DFT results

TEGa on the clean Pd(111) surface (coverage 0.95 per nm², intact) was studied in rev-vdW-DF2 (remark: the same calculation in r2SCAN+rVV10 missed its lab check; at best metastable, as a reacted form is lower in r2SCAN+rVV10), where its adsorption energy, defined as E(adsorbate/surface) − E(surface) − E(free adsorbate) equals -1.27 eV. the aqueous oxidation of the Si-H bond of an edge Si(OH)-H group on an H-capped ten-atom silicon cage modelling the Si(100) face, by H2O2 with HCl (3 further explicit waters, etchant at 1 mol/L, its parts already together, multistep oxidation) was studied in ωB97M-V/SMD//B3LYP-D4 (remark: this method missed its lab check; the change with temperature is unreliable), where its ΔG‡ at 80 °C (maximum rise in G from the reactants or any prior minimum) equals 122.1 kJ mol⁻¹ and its base-10 logarithm of the per-bond Eyring rate in s⁻¹ at 80 °C and a pre-associated etchant concentration of 1 mol L⁻¹ equals -5.2. Within r²SCAN, tetragonal TiAl (titanium aluminide) [P4/mmm] (L10 structure, in uniaxial strain normal to (100), lateral lattice held) (remark: run without spin, though a magnetic state lies lower at the highest stress) is found to have a spacing of the Ti-Ti neighbours stretched most by the load at 0% strain in tension of 2.811 Å, a spacing of the Ti-Ti neighbours stretched most by the load at 1.2% strain in tension of 2.828 Å, a spacing of the Ti-Ti neighbours stretched most by the load at 3% strain in tension of 2.853 Å, a spacing of the Ti-Ti neighbours stretched most by the load at 6% strain in tension of 2.896 Å, a spacing of the Ti-Ti neighbours stretched most by the load at 9% strain in tension of 2.940 Å and a spacing of the Ti-Ti neighbours stretched most by the load at 12% strain in tension of 2.984 Å. a single Mo adatom on the Cu_0.75Mn_0.25 top layer of Cu(111) was studied in r2SCAN+rVV10 (remark: not checked against measurements; the search for paths was incomplete; functionals disagree on its spin; the added element's arrangement is assumed), where its lowest-barrier direction's hop activation energy equals 0.037 eV.